Calculated properties

| Compound | Symmetry | Functional | Result |
|---|---|---|---|
| BaV2TeO8 | P2_1/c, No. 14 | DFT-r2SCAN | ⟨V_Bader⟩(Ba) 25.4 Å³; ⟨V_Bader⟩(V) 7.3 Å³; ⟨V_Bader⟩(Te) 15.6 Å³; ⟨V_Bader⟩(O) 15.7 Å³ |
| Sr7CaIr2O12 | R32, No. 155 | DFT-r2SCAN | ⟨V_Bader⟩(Sr) 16.4 Å³; ⟨V_Bader⟩(Ca) 12.0 Å³; ⟨V_Bader⟩(Ir) 11.9 Å³; ⟨V_Bader⟩(O) 14.1 Å³ |
| Sc2Ru2Ga | Immm | DFT-r2SCAN | ⟨V_Bader⟩(Sc) 11.2 Å³; ⟨V_Bader⟩(Ru) 23.9 Å³; ⟨V_Bader⟩(Ga) 17.3 Å³ |
| Fe2Rh | P-3m1, No. 164 | DFT-r2SCAN | ⟨V_Bader⟩(Fe) 11.0 Å³; ⟨V_Bader⟩(Rh) 16.6 Å³ |
| SrZn2Bi2 | Fmmm, No. 69 | r2SCAN+rVV10 | ⟨V_Bader⟩(Sr) 21.8 Å³; ⟨V_Bader⟩(Zn) 20.7 Å³; ⟨V_Bader⟩(Bi) 35.5 Å³ |
| Sr2MnIrO6 | I4/m, No. 87 | r2SCAN+U | ⟨V_Bader⟩(Sr) 15.4 Å³; ⟨V_Bader⟩(Mn) 7.8 Å³; ⟨V_Bader⟩(Ir) 11.0 Å³; ⟨V_Bader⟩(O) 12.0 Å³ |
| TiMn2Pd8 | C2/m, No. 12 | DFT-r2SCAN | ⟨V_Bader⟩(Ti) 9.6 Å³; ⟨V_Bader⟩(Mn) 11.2 Å³; ⟨V_Bader⟩(Pd) 16.4 Å³ |
| Ti6CuZn | P4/mmm | DFT-r2SCAN | ⟨V_Bader⟩(Ti) 14.0 Å³; ⟨V_Bader⟩(Cu) 21.3 Å³; ⟨V_Bader⟩(Zn) 21.6 Å³ |
| Na4CdTeO6 | C2 | DFT-r2SCAN | ⟨V_Bader⟩(Na) 8.1 Å³; ⟨V_Bader⟩(Cd) 14.9 Å³; ⟨V_Bader⟩(Te) 8.8 Å³; ⟨V_Bader⟩(O) 15.3 Å³ |
| Pb(SCN)2 | C2/c | r2SCAN+rVV10 | ⟨V_Bader⟩(Pb) 22.1 Å³; ⟨V_Bader⟩(C) 10.1 Å³; ⟨V_Bader⟩(N) 17.1 Å³; ⟨V_Bader⟩(S) 25.8 Å³ |
| SbN2H6F5 | Pnma, No. 62 | r2SCAN+rVV10 | ⟨V_Bader⟩(Sb) 17.8 Å³; ⟨V_Bader⟩(N) 11.1 Å³; ⟨V_Bader⟩(H) 1.9 Å³; ⟨V_Bader⟩(F) 14.3 Å³ |
| Mo6Cr7 | R-3m, No. 166 | DFT-r2SCAN | ⟨V_Bader⟩(Mo) 15.7 Å³; ⟨V_Bader⟩(Cr) 11.5 Å³ |
| ScZr4Ti | C2/c, No. 15 | DFT-r2SCAN | ⟨V_Bader⟩(Sc) 14.6 Å³; ⟨V_Bader⟩(Zr) 25.3 Å³; ⟨V_Bader⟩(Ti) 19.5 Å³ |
| CaSc3Pd4 | R-3m, No. 166 | DFT-r2SCAN | ⟨V_Bader⟩(Ca) 12.8 Å³; ⟨V_Bader⟩(Sc) 11.2 Å³; ⟨V_Bader⟩(Pd) 26.0 Å³ |
| CeHg3Se2F6 | C2/m, No. 12 | r2SCAN+rVV10 | ⟨V_Bader⟩(Ce) 14.9 Å³; ⟨V_Bader⟩(Hg) 23.8 Å³; ⟨V_Bader⟩(Se) 24.2 Å³; ⟨V_Bader⟩(F) 13.7 Å³ |
| SnCl4·2H2O | Pbcn | r2SCAN+rVV10 | ⟨V_Bader⟩(Sn) 11.7 Å³; ⟨V_Bader⟩(O) 17.5 Å³; ⟨V_Bader⟩(H) 2.0 Å³; ⟨V_Bader⟩(Cl) 31.1 Å³ |
| Tl4InSbCl12 | P4/mmm, No. 123 | r2SCAN+rVV10 | ⟨V_Bader⟩(Tl) 30.5 Å³; ⟨V_Bader⟩(In) 13.0 Å³; ⟨V_Bader⟩(Sb) 12.1 Å³; ⟨V_Bader⟩(Cl) 28.2 Å³ |
| YNi2Si2 | I4/mmm, No. 139 | DFT-r2SCAN | ⟨V_Bader⟩(Y) 14.3 Å³; ⟨V_Bader⟩(Ni) 14.0 Å³; ⟨V_Bader⟩(Si) 15.8 Å³ |
| Ag6ZrF12 | R-3, No. 148 | DFT-r2SCAN | ⟨V_Bader⟩(Ag) 18.4 Å³; ⟨V_Bader⟩(Zr) 9.8 Å³; ⟨V_Bader⟩(F) 14.2 Å³ |
| Cs3NbCl7 | P4/mbm, No. 127 | r2SCAN+rVV10 | ⟨V_Bader⟩(Cs) 38.8 Å³; ⟨V_Bader⟩(Nb) 11.9 Å³; ⟨V_Bader⟩(Cl) 33.0 Å³ |
| AgSbF7 | Pnma, No. 62 | DFT-r2SCAN | ⟨V_Bader⟩(Ag) 14.8 Å³; ⟨V_Bader⟩(Sb) 8.2 Å³; ⟨V_Bader⟩(F) 15.9 Å³ |
| C6H10CuLi2O11 | P-1, No. 2 | r2SCAN+rVV10 | ⟨V_Bader⟩(Li) 3.1 Å³; ⟨V_Bader⟩(Cu) 10.3 Å³; ⟨V_Bader⟩(H) 3.5 Å³; ⟨V_Bader⟩(C) 6.1 Å³; ⟨V_Bader⟩(O) 16.1 Å³ |
| C13H17NO2S | P-1, No. 2 | r2SCAN+rVV10 | ⟨V_Bader⟩(C) 9.4 Å³; ⟨V_Bader⟩(H) 6.7 Å³; ⟨V_Bader⟩(O) 15.8 Å³; ⟨V_Bader⟩(N) 14.2 Å³; ⟨V_Bader⟩(S) 23.4 Å³ |
| ScZr2As3 | C2/m | DFT-r2SCAN | ⟨V_Bader⟩(Sc) 11.1 Å³; ⟨V_Bader⟩(Zr) 14.8 Å³; ⟨V_Bader⟩(As) 28.4 Å³ |
| Y2Ru3Ir | P6_3/mmc, No. 194 | DFT-r2SCAN | ⟨V_Bader⟩(Y) 14.1 Å³; ⟨V_Bader⟩(Ru) 18.6 Å³; ⟨V_Bader⟩(Ir) 21.9 Å³ |
| Hf2WCr3 | R-3m | DFT-r2SCAN | ⟨V_Bader⟩(Hf) 14.3 Å³; ⟨V_Bader⟩(W) 21.8 Å³; ⟨V_Bader⟩(Cr) 14.6 Å³ |
| Am(IO3)3 | P2_1/c, No. 14 | DFT-r2SCAN | ⟨V_Bader⟩(Am) 17.1 Å³; ⟨V_Bader⟩(I) 17.8 Å³; ⟨V_Bader⟩(O) 15.4 Å³ |
| matlockite-type barium fluoroiodide | - | r2SCAN+rVV10 | ⟨V_Bader⟩(Ba) 25.2 Å³; ⟨V_Bader⟩(I) 45.6 Å³; ⟨V_Bader⟩(F) 14.6 Å³ |
| Ba2NiSi3 | Fmmm | DFT-r2SCAN | ⟨V_Bader⟩(Ba) 27.2 Å³; ⟨V_Bader⟩(Ni) 20.0 Å³; ⟨V_Bader⟩(Si) 24.6 Å³ |
| Na6(AsF6)F6 | P-1, No. 2 | DFT-r2SCAN | ⟨V_Bader⟩(Na) 8.5 Å³; ⟨V_Bader⟩(As) 5.0 Å³; ⟨V_Bader⟩(F) 16.2 Å³ |
| barium monogermanide (BaGe) | Cmcm, No. 63 | DFT-r2SCAN | ⟨V_Bader⟩(Ba) 31.3 Å³; ⟨V_Bader⟩(Ge) 34.9 Å³ |
| Pr2ThS5 | Pnma | DFT-r2SCAN | ⟨V_Bader⟩(Pr) 19.6 Å³; ⟨V_Bader⟩(Th) 19.9 Å³; ⟨V_Bader⟩(S) 26.6 Å³ |